First-principles data

Q: What does GW (G₀W₀@PBE) give for TiGeSi2O8 (space group P3m1, #156) (under an applied pressure of 20 GPa)?
A: The computed E_g is 6.96 eV.

Task: estimate the PBEsol result for antiperovskite tetracobalt nitride (↑↓↑↓ spin stacking of (111) planes).
Answer: cell volume per atom 9.7 Å3/atom

Q: What does rev-vdW-DF2 give for a sheet of indium(II) sulfide (InS) (+1.5% in-plane uniaxial strain perpendicular to the shortest lattice vector)?
A: The strain-induced change in total energy is 1.236 meV/atom and the in-plane uniaxial stress (+ tensile, − compressive) is 0.800 N/m.

Q: What does PBEsol give for AuInO2 (space group P63/mmc, #194) (-1.2% [11-20] uniaxial strain)?
A: The strain-induced change in total energy is 0.912 meV/atom and the uniaxial stress σ (positive in tension) is -1.461 GPa.

Q: What does LDA give for In2Ag3Sn2 (space group C2/m, #12) (+1.5% [100]/[010] shear strain)?
A: The computed E_g is 0.00 eV.

Q: What does r²SCAN give for cubic perovskite potassium trifluoronickelate ((001) in-plane biaxial strain of +1.5%, no out-of-plane cell relaxation) (remark: not the ground state)?
A: The computed E_g is 2.37 eV.
Measurements on unstrained KNiF3 (cubic perovskite, Pm-3m) find a band gap of 6.2 eV (approximate value).

Q: What does PBEsol give for Mg5ZnO6 (space group Cmmm, #65) (under an applied pressure of 5 GPa)?
A: The harmonic mean of the directional hole effective masses is 0.809 m_0.

Q: What does r²SCAN give for GeSc2Se2Te2 (space group Imm2, #44)?
A: The m_e* is 0.49 m_0.

Task: estimate the HSE06@PBE result for Cs2Nb2I3Br3 (space group Amm2, #38) ((001) in-plane biaxial strain of +1%, no out-of-plane cell relaxation).
Answer: computed direct band gap 1.668 eV

Q: What does PBE give for TaMo3C4 (space group Pm-3m) (remark: without LO-TO splitting)?
A: The ω_max(Γ) is 587 cm-1.

Task: estimate the PBE result for MgCdTe2 (space group I-42d, #122) (remark: doubtful: it includes the strain energy of another functional's geometry).
Answer: energy difference ΔE with respect to the R3m phase 0.33 meV/atom

Q: What does PBE give for Y2GaIn2As (space group Amm2) (at 1.5 GPa)?
A: The density of states N(E) averaged over approximately E_F ± 0.2 eV is 0.353 states/eV per atom.

Task: estimate the PET-OMAD-S+D3(BJ) (machine-learned potential) result for indium gallium zinc oxide (InGaZnO4) (space group R3m, #160) (-2.4% [0001] uniaxial strain).
Answer: strain-induced change in total energy 3.735 meV/atom and uniaxial stress σ (positive in tension) -4.260 GPa

Task: estimate the SevenNet-0 (machine-learned potential) result for K2AgCoF6 (space group Fm-3m, #225).
Answer: lowest zone-center optical phonon frequency (negative if imaginary) -68.38 cm-1

Q: What does r²SCAN give for Ga3ScO6 (space group R3, #146)?
A: The harmonic mean of the directional hole effective masses is 1.957 m_0, the shear modulus (VRH average) is 92.12 GPa, the Young's modulus (Voigt–Reuss–Hill average) is 242.0 GPa, the single-crystal elastic constant C11 is 374.8 GPa and the single-crystal elastic constant C12 is 180.7 GPa.

Q: What does GLLB-SC give for rutile tin(IV) oxide (space group P42/mnm, #136)?
A: The m_e* is 0.25 m_0.
Experimentally, SnO2 (P42/mnm) has an electron mass of 0.24 m_e (rutile).

Q: What does PET-MAD-S 1.6 (machine-learned potential) give for ZrTi3Si4 (space group P21/m, #11) (+1.5% [010] uniaxial strain)?
A: The cell volume per atom is 15.7 Å3/atom.

Q: What does rev-vdW-DF2 give for antiperovskite Co3AlC?
A: The cell volume per atom is 10.2 Å3/atom.

Q: What does AM05 give for RhNi3Al4 (space group P4/mmm, #123)?
A: The computed E_g is 0.00 eV.

Q: What does MS2 give for rutile-type ZrO2 (space group P42/mnm) (-2.25% biaxial strain in the (001) plane)?
A: The computed E_g is 4.04 eV.
Experiment gives ZrO2 (phase not stated) a band gap of 5.8 eV (gate oxide).

Q: What does PET-OMat-S (machine-learned potential) give for dichromium tritelluride (Cr2Te3) (space group P-31c, #163)?
A: The enthalpy of formation is -0.21 eV atom⁻¹.

Q: What does PET-MAD-S 1.6 (machine-learned potential) give for BC8 elemental tin (+2% strain along [001], no Poisson relaxation)?
A: The strain-induced change in total energy is 2.685 meV/atom and the uniaxial stress σ (positive in tension) is 1.317 GPa.

Q: What does PBE give for MnFePd3Ni3 (space group P-4m2, #115) (-0.5% [110] uniaxial strain)?
A: The density of states N(E) averaged over approximately E_F ± 0.2 eV is 0.686 states/eV per atom, the spin polarization ratio near the Fermi energy is -54.89 %, the largest on-site spin moment is 3.598 μ_B, the strain-induced change in total energy is 0.239 meV/atom and the uniaxial stress σ (positive in tension) is -1.155 GPa.

Task: estimate the LDA result for Ti6AlSiC4 (space group P-6m2).
Answer: cell volume per atom 11.8 Å3/atom

Q: What does PBE give for alpha-caustic soda (+3.6% [100]/[010] shear strain)?
A: The m_e* is 0.49 m_0.

Task: estimate the PBEsol result for HfTi3O8 (space group C222, #21) (remark: without LO-TO splitting).
Answer: ω_max(Γ) 833 cm-1

Q: What does HSE06@PBE give for InGaSeTe (space group R3m, #160) ((0001) plane strained biaxially by -2.4%)?
A: The computed direct band gap is 1.437 eV.

Task: estimate the PBE result for Ca2V2O5 (space group Pbam, #55) (+2.4% strain along [100], no Poisson relaxation) (remark: not the ground state).
Answer: avg. NN distance r_NN 2.040 angstrom, minimum distance from O to its nearest neighbors 1.937 angstrom and maximum first-shell bond length around oxygen 1.976 angstrom

Q: What does PBE give for Cs2Sn4Cl5Br5 (space group Cm, #8) (-1.2% [100] uniaxial strain)?
A: The unit-cell parameter a is 11.93 angstrom, the cell length b is 15.83 angstrom, the c lattice constant is 8.477 angstrom, the volumetric mass density is 3.834 g/cm3, the avg. NN distance r_NN is 2.830 angstrom and the minimum distance from Cs to its nearest neighbors is 3.701 angstrom.

Task: estimate the PET-OMat-S (machine-learned potential) result for trilithium antimonide (Li3Sb) (space group P4/mmm, #123).
Answer: lowest zone-center optical phonon frequency (negative if imaginary) 207.2 cm-1

Q: What does LDA give for lithium hexafluoroarsenate(V) (LiAsF6) (space group R-3, #148) (-3% [11-20] uniaxial strain)?
A: The strain-induced change in total energy is 1.778 meV/atom and the uniaxial stress σ (positive in tension) is -1.890 GPa.

Q: What does HSE06@PBE give for YGaAlN3 (space group P21, #4) (+2.4% strain along [010], no Poisson relaxation)?
A: The computed direct band gap is 4.109 eV.